Mo [Im-3m], cleavage on the (110) plane, cut between atomic planes 2.23 Å apart by PBEsol on rescaled r2SCAN geometries (remark: not checked against measurements) -> Griffith work of fracture after relaxation in a 1×1 in-plane cell (both fracture surfaces together) 6.24 J/m², sum of the unrelaxed surface energies of the two cleavage faces (γ1 + γ2) 6.41 J/m², maximum traction under rigid separation (estimated at the r2SCAN peak-traction opening) 40.2 GPa
surface reaction CHCHCHCHCCHC* + O* ⟶ CCHCHCHCCHC* + OH* on the Ir(111) slab by rev-vdW-DF2 -> carbon-hydrogen distance in the activated complex (bond being broken) 1.31 Å, length of the forming H-O bond in the transition state 1.31 Å, magnitude of the imaginary vibrational wavenumber at the saddle point, slab kept rigid 1404 1/cm, q_ads(TS), net Bader charge -1.25 e, ZPVE correction to the forward barrier height -0.15 eV
Te monovacancy in a free-standing GaTe monolayer by dielectric-dependent range-separated hybrid r2SCAN (remark: such values missed their lab check) -> transition level ε(+/2+) measured from the VBM 0.37 eV, transition level ε(+/2+) measured down from the CBM 2.47 eV, absolute (+2/+1) transition level (vacuum level = 0) -5.72 eV, transition level ε(0/+) measured from the VBM 0.56 eV, transition level ε(0/+) measured down from the CBM 2.27 eV, absolute (+1/0) transition level (vacuum level = 0) -5.52 eV
Si-O bond breaking by F⁻(aq) in SiO2 modeled as a Si(OH)3-OSi(OH)3 cluster, no further explicit waters, etchant at 1 mol/L, associative path by LC-ωPBE-D3(BJ)/SMD//B3LYP-D4 (remark: this method missed its lab check; with so few waters the separated reactants lie too high, so the etchant seems too reactive) -> ΔG‡(25 °C, largest rise from reactants or any earlier minimum) 48.8 kJ/mol, log10 of the Eyring rate constant per bond (s⁻¹) at 25 °C and 1 M etchant 4.2
aqueous-phase Si–O bond-breaking reaction between H3PO4 and SiF3-OH, 3 additional explicit water molecules, 1 M etchant, associative mechanism by ωB97M-V/SMD//B3LYP-D4 (remark: this method missed its lab check; in ωB97M-V/SMD it lies below a neighboring minimum, so is no barrier from that side) -> relative Gibbs energy of the third transition state (hydrogen transfer, 25 °C, separated reactants = 0) 16.1 kJ/mol
hexagonal NiBa2Si3 [P-62m, no. 189], cell and coordinates from the r²SCAN meta-GGA by r2SCAN+SOC + Boltzmann transport with a constant mean free path (remark: the same calculation in r2SCAN missed its lab check; the mean Hall coefficient's sign depends on the scattering that is assumed; so anisotropic that a polycrystal's value can lie far from the mean) -> ordinary RH at 295 K (H ∥ a, low-field limit, negative if electron-like) -1.27 ×10⁻¹⁰ m³/C, low-field ordinary Hall coefficient RH at 295 K for B ∥ c -12.3 ×10⁻¹⁰ m³/C, low-field ordinary Hall constant at 295 K, averaged over field directions (positive if hole-like) -4.94 ×10⁻¹⁰ m³/C
Si(100)-(2×1):H with H–Si–Si–H dimers, Cl atom (bonded to Hf; one of 4 alike) of intact adsorbed HfCl4, adsorbed at a surface density of 0.85 × 10¹⁴ per cm² by r2SCAN on r2SCAN+rVV10 geometries -> ground-state Bader charge of Cl -0.59 e, Bader charge of Cl with the core hole (hole charge included) 0.11 e, increase in the adsorbate's Bader electron population with the core hole (an overestimate of the charge transfer) 0.14, range of initial-state Cl 2p3/2 core-level shifts among like atoms (max − min) 0.14 eV
HfO2 (monoclinic, P21/c) with an overall Y cation-site occupancy of 6.25%, a compensating O-site vacancy fraction of 1.56% and dopants filling in sequence consecutive cation planes parallel to the polar phase's ac plane, supercell of Hf30Y2O63, σij = 0 for all components by r2SCAN+rVV10 -> average AIM (Bader) charge of Y 2.23 e, average AIM (Bader) charge of Hf 2.72 e, average AIM (Bader) charge of O -1.36 e
Σ97 (978)[11-2] symmetric tilt grain boundary in bcc W by PBEsol (remark: the same calculation in r2SCAN missed its lab check) -> interfacial energy of the grain boundary 2.620 J/m²
aqueous [MoCl5(H2O)]⁻ ion, octahedrally coordinated, triplet spin state by B3LYP-D4/C-PCM with no outer waters -> O-H bond distance (most positive H) 0.973 Å, zero-point energy (ZPE) 80.3 kJ/mol, coordination number of molybdenum 6
amorphous multicomponent oxide with In, Ga and Zn cations in a mole ratio of 3:1:2, O atom (bonded to 1 In, 1 Ga and 1 Zn; to 1 In, 2 Ga and 1 Zn without the defect; 2.74 Å from the defect) at an O vacancy (charge +2; the missing O was bonded to 2 In and 1 Zn; nearest metals Zn at 2.0 Å, In at 2.3 Å, In at 2.6 Å, Ga at 3.2 Å and Zn at 3.3 Å) by r²SCAN (remark: such values missed their lab check; a learned potential made the glass) -> ¹⁷O quadrupole coupling constant (C_Q) 4.16 MHz, quadrupole asymmetry parameter η 0.52
tetragonal Co2LaB2 [I4/mmm, no. 139], cell and coordinates from the r²SCAN meta-GGA by r2SCAN+SOC -> Sharvin conductance per unit area through the (001) plane 0.569 ×10¹⁵ S/m², Sharvin conductance per unit area through the (100) plane 0.463 ×10¹⁵ S/m², Sharvin conductance per unit area through the (110) plane 0.482 ×10¹⁵ S/m², Sharvin conductance per unit area through the (101) plane 0.476 ×10¹⁵ S/m², Sharvin conductance per unit area through the (111) plane 0.491 ×10¹⁵ S/m²